DFT results

| Formula | Space group | System | Theory | Remark | Result |
|---|---|---|---|---|---|
| gas-phase dissociation AlMe(OAc) → AlMe + OAc | - | - | PBE0-D3(BJ)//ωB97X-D3(BJ) | not checked against measurements | bond dissociation energy (BDE) at 0 K 4.14 eV |
| silver (111) surface, bare before adsorption, with 3.5 × 10¹⁴ Cl atoms/cm² adsorbed | - | reaction 1/2 Cl2(g) → Cl(surface), 0.86 nm² supercell | RPBE//r2SCAN+rVV10 | r2SCAN+rVV10 missed its lab check | mean reaction energy between zero coverage and this coverage -1.25 eV; average reaction energy from 1.2 per nm² to this coverage -1.28 eV |
| yttrium-doped wurtzite AlN, 16.7% of cation sites, column-ordered along the c direction | - | Al40Y8N48 supercell, cell shape and volume relaxed to zero stress | r2SCAN meta-GGA | - | open-circuit longitudinal sound velocity along the c axis 9.69 km s⁻¹ |
| aqueous cleavage of the Si-O bond of Si(OSi(OH)3)2F-OSi(OH)3 (a cluster model of SiO2) by H3PO4 | - | associative pathway, 3 additional explicit waters, etchant concentration 1 mol/L | PBE0-D3(BJ)/SMD//B3LYP-D4 | this method missed its lab check; the change with temperature is unreliable | log₁₀(k_TST/s⁻¹) per bond (80 °C, [etchant] = 1 M) 1.3; log₁₀(k_TST/s⁻¹) per bond (160 °C, [etchant] = 1 M) 1.1 |
| bixbyite In2O3 | Ia-3 | N migration by the vacancy mechanism, path: the lowest for long-range travel, on O's site, paired with a vacancy of O, charge +1 | r2SCAN meta-GGA | a rival form or path lies close; not checked against measurements | minimum eigenvalue of ΔP_ij = P_ij(saddle) − ⟨P_ij(ground state)⟩, averaged over orientations, P being the elastic dipole tensor (positive for expansion) 1.1 eV; intermediate principal value of the saddle-point elastic dipole tensor relative to the orientation-averaged ground state (positive = expansive) 3.8 eV; ΔP_max, largest principal elastic dipole of the transition state after subtracting the orientation-averaged ground-state dipole (positive for dilatation of the crystal) 8.3 eV |
| SiH2I* → SiHI* + H* on the Si-terminated NbSi2(10-12) surface | - | - | harmonic transition-state theory on optB88-vdW//rev-vdW-DF2 | the same calculation in rev-vdW-DF2 missed its lab check on barriers; a bond is so stretched that an adsorbate may be little more than its pieces; further bonds break past the saddle | base-10 logarithm of the forward reaction rate constant in s⁻¹ at 200 °C 10.8; base-10 logarithm of the forward reaction rate constant in s⁻¹ at 300 °C 11.2; base-10 logarithm of the forward reaction rate constant in s⁻¹ at 400 °C 11.4 |
| Al vacancy on the Al-terminated (101) surface of Os2Al3-type Ru2Al3 | - | lowest-energy termination, no surface reconstruction | RPBE | not checked against measurements; this ideal face wouldn't be stable in equilibrium; uses lower magnetic states in which it wasn't relaxed | E_f,eff (300 °C, stoichiometric bulk reference) 0.80 eV |
| bare Mo(110) | - | reaction C6H5* + H2 → C6H6 + H* at a full inhibitor layer of benzenethiol (bound by PhSH → C6H5* + S* + ½ H2; 2.0 per nm²), 1.54 nm² cell | rev-vdW-DF2//r2SCAN+rVV10 | r2SCAN+rVV10 missed its lab check on layers' densities and losses | energy change of reaction from isolated reactants to adsorbed products -1.65 eV; net reaction energy with reactants and products at infinite separation 0.56 eV; ΔE_des (gaseous product) 2.20 eV |
| monoclinic zirconium oxide | - | Mg replacing Zr | HSE06 hybrid DFT | the host's gap may be too narrow | (0/2-) CTL above the VBM 1.38 eV; (0/2-) CTL below the CBM 3.89 eV |
| methylated amorphous SiO2 with 2.8 Si-CH3/nm² and 1.4 OH/nm² (model of SiOCH) | - | reaction C3H9Si* + H2 → C3H10Si + H* at a full inhibitor layer of hexamethyldisilazane (bound by SiMe3(NHSiMe3) + H* → SiC3H9* + SiC3H11N; 0.7 per nm²), surface cell area 1.45 nm² | r2SCAN+rVV10 | one patch of a glass that a learned potential made; the slab may have a lower form | product-state length of the newly formed H–O bond 0.96 Å |
| gaseous ethylenediamine | - | N atom (bonded to 2 H and C; N-C 1.47 Å), isolated molecule | r2SCAN ΔSCF on r2SCAN+rVV10 geometries | - | nitrogen 1s ionisation energy referred to the vacuum level and calibrated against one measured line 404.97 eV; N 1s XPS peak shift in binding energy, referenced to N with 3 bonded H neighbours in NH3 vapour -0.55 eV; initial-state contribution to the N 1s core-level shift relative to N bonded to 3 H in gas-phase NH3 0.16 eV; final-state contribution to the N 1s core-level shift relative to N bonded to 3 H in gas-phase NH3 -0.71 eV |
| polar o-ZrO2 with 3.12% of the cations replaced by Ba and 1.56% of the O sites left vacant as compensation | - | (111) film under -3% biaxial strain, one quasirandom Zr31BaO63 supercell, lowest of the unconstrained polarization-reversal paths found, 32 f.u. reversed | r2SCAN+rVV10 | - | saddle-point volume per cation site 33.05 Å3; calculated band-gap energy (at the transition state) 4.15 eV |
| dissociative electron attachment to gas-phase C2HCl3 yielding Cl⁻ and CHClCCl | - | parent molecule: trichloroethylene | CCSD(T)//ωB97X-D3(BJ) | not checked against measurements | thermodynamic threshold (T = 0 K) 0.26 eV |
| restructured β-Ga2O3(010) surface, fluorinated with terminal and bridge-bonded F, onto which 0.7 HF per nm² have been adsorbed | - | 1.37 nm² supercell | rev-vdW-DF2//r2SCAN+rVV10 | a rebuilt layer, which a real surface needn't reach | vacuum level shift relative to the unmodified surface, referenced to the electrostatic potential deep in the slab -0.07 eV |
| bare C54-phase TiSi2(001) | - | N atom (bonded to 2 C and Si, and to Ti of the surface) of intact adsorbed SiMe3(NMe2), adsorbate coverage of 0.64 per nm² | r2SCAN ΔSCF on r2SCAN+rVV10 geometries | its lab check passed, but had no case like this; the thin slab distorts; the surface is metastable, as it has a lower form; a bond of the surface opens | N 1s BE (vs. E_F, one-point calibration to experiment) 399.90 eV |
| free pair of neutral aluminum and gallium atoms | - | lowest-energy state found, with respect to the isolated atoms | scalar-relativistic Hartree-Fock | not checked against measurements | V(r = 0.5 Å) 798.1 eV; V(r = 0.6 Å) 471.3 eV; V(r = 0.7 Å) 279.5 eV; V(r = 0.8 Å) 164.4 eV; V(r = 0.9 Å) 100.5 eV; V(r = 1 Å) 64.45 eV |
| gaseous Si(nBu)Cl2 | - | name: butyldichlorosilicon | ωB97M-V//ωB97X-D3(BJ) | - | r_rms of the orbital vacated on vertical ionisation 1.9 Å |
| monoclinic HfO2(001) film on an amorphous SiO2 substrate | - | Si atom (bonded to 4 O at 1.62 to 1.65 Å; 4.6 Å from the defect's centre; 0.6 Å into the amorphous SiO2 from the interface) at interstitial H (charge +1; 1.5 Å into the amorphous SiO2 from the interface) in a stack | HSE06 hybrid DFT | one small model of the interface | ground-state Si partial charge from intrinsic atomic orbitals 1.75 e |
| tetragonal Mo5Si3 | I4/mcm | - | r2SCAN + SOC | not checked against measurements | total EPC strength λ 0.492; electron–phonon transport coupling parameter λ_tr for current along a 0.474; transport EPC constant λ_tr (c axis) 0.485; Allen-Dynes logarithmic average phonon frequency 22.3 meV |
| the reaction SiBr4* → SiBr3* + Br* on Si-terminated HfSi(210) (axes b < c < a) | - | - | rev-vdW-DF2 | - | length of the breaking Si-Br bond in the transition state 2.38 Å; imaginary frequency of the transition state (magnitude, rigid slab) 52 cm^-1; q_Bader(ads) at the TS -0.42 e; zero-point energy correction to the forward activation energy -0.02 eV |
| bare Ru(0001) | - | reaction HfCp(NMe2)3 → Hf(C5H5)(NMe2)2* + NMe2* (HfCp(NMe2)3 = (cyclopentadienyl)tris(dimethylamido)hafnium) at a full inhibitor layer of bis(dimethylamino)dimethylsilane (bound by SiMe2(NMe2)2 → SiC6H17N2* + ½ H2; 1.9 per nm²), 1.57 nm² cell | r2SCAN+rVV10 | not checked against measurements; a product has no bond to the surface, and might desorb; the inhibitors move aside, over an unknown barrier | energy change of reaction from isolated reactants to adsorbed products 0.80 eV |
| gas-phase abstraction Ru(cymene)(chd) + H → Ru(cyclo[C(C(CH3)2)CHCHC(CH3)CHCH])(chd) + H2 | - | chd: 1,3-cyclohexadiene, cymene: p-cymene | transition-state theory with Eckart tunneling on ωB97M-V//ωB97X-D3(BJ) | not checked against measurements | common logarithm of the limiting high-pressure reaction probability per collision at 100 °C -4.7; common logarithm of the limiting high-pressure reaction probability per collision at 200 °C -4.2; common logarithm of the limiting high-pressure reaction probability per collision at 300 °C -3.9; common logarithm of the limiting high-pressure reaction probability per collision at 400 °C -3.6 |
| polar orthorhombic HfO2 with Ce substituting for 6.25% of the cations | - | (001) layer under equibiaxial strain of 0%, one Hf30Ce2O64 special quasi-random cell, domain-wall-free polarization reversal through the tetragonal phase | r2SCAN+rVV10 | this method missed its lab check; real films switch at far lower fields | intrinsic E_c from the steepest slope of the path (forward) 16.5 MV/cm; intrinsic coercive field for backward switching, from the steepest slope of the energy path 16.2 MV/cm |
| carbon-depositing step CH2C* → CH2* + C* on mixed cobalt/silicon-terminated CoSi(100) | - | - | optB88-vdW//rev-vdW-DF2 | not checked against measurements; the surface itself rearranges | energy of reaction with all species adsorbed separately 0.94 eV |
| cleavage of the Si–Ge bond by aqueous OH⁻ in the Si(GeH3)3-GeH3 cluster model of SiGe | - | associative pathway, 3 additional explicit waters, etchant concentration 1 mol/L | LC-ωPBE-D3(BJ)/SMD//B3LYP-D4 | this method missed its lab check; ωB97M-V's barriers for Ge and SiGe are far above those from measured etch rates | Gibbs free energy of activation ΔG‡ at 25 °C for the greatest climb from the reactants or any previously reached minimum 74.1 kJ mol⁻¹; log₁₀(k_TST/s⁻¹) per bond (25 °C, [etchant] = 1 M) -0.2 |
| CCHC(CHC)CHC on the (111) surface of nickel | - | - | rev-vdW-DF2 | this method missed its lab check | reaction energy of formation from gaseous CH4 and gaseous H2 8.57 eV |
| gallium monophosphide | F-43m, cubic | (111) intrinsic stacking fault, short-period supercell | r2SCAN meta-GGA | this method missed its lab check on alloys | fault energy per unit area 47.0 mJ/m² |
| Ge(110) covered with hydrogen except at the reacting site | - | band of the Ge-S stretch of SH bonded to Ge (one mode per cell) at the reacting site after the step H2S(g) → SH* + H* (at two bonded surface atoms (bare Ge and bare Ge)), 1.4 nm² surface cell | rev-vdW-DF2 | the product may have lower forms | mean internuclear distance r of the bonds taking part in the stretch 2.274 Å |
| TaB | Cmcm | (100) top surface, current in that plane and perpendicular to [001], single crystal with fully diffuse surfaces | r2SCAN + a Boltzmann size-effect model | not checked against measurements; its bulk resistivity comes from a calculation that missed its lab check | 295 K resistivity of a square nanowire, 5 nm × 5 nm cross-section 30.2 μΩ cm; 295 K resistivity of a square nanowire, 10 nm × 10 nm cross-section 19.4 μΩ cm; 295 K resistivity of a square nanowire, 20 nm × 20 nm cross-section 13.8 μΩ cm |
| O vacancy with added F near the interface of SiO2 on the polar faces of 4H-SiC | - | 0.9 Å deep in amorphous SiO2 measured from interface 1, SiO2 on the (0001) Si face of 4H-SiC | HISS | one site in one model; the passivant doesn't stay bonded at the defect; not checked against measurements | fluorine binding energy referenced to the isolated atom in the n-type limit (Fermi energy at the CBM of 4H-SiC, positive if favorable) 4.47 eV |
| CH2C* dissociation to CHC* + H* on Si-terminated IrSi(011) (cell axes ordered b < a < c) | - | - | rev-vdW-DF2 | not checked against measurements | energy of reaction with all species adsorbed separately 0.34 eV |
| corundum (aluminium oxide) | - | oxygen divacancy, charge +1, spin 1/2, about Ci symmetry, nucleus: Al with 4 O at 1.85 to 1.97 Å, 3.27 Å from the atom with the most spin, mean of 2 alike | HSE06 hybrid DFT | the isotropic part lacks core polarization | ²⁷Al Fermi contact coupling A_iso -94.2 MHz; ²⁷Al anisotropic hyperfine constant b (A∥ = a + 2b) 10.7 MHz |